{"compound": "water-solvated [Hg(C2O4)(H2O)3] complex", "system": "distorted square pyramidal, singlet, ligand bound by 2 carboxyl O; ligand, in any protonation state: oxalate", "method": "B3LYP-D4/C-PCM with no outer waters", "shortest bond length from Hg to the ligand's carboxyl O [Å]": 2.276, "longest bond length from Hg to the ligand's carboxyl O [Å]": 2.282, "shortest bond length from Hg to water [Å]": 2.354, "longest bond length from Hg to water [Å]": 2.422}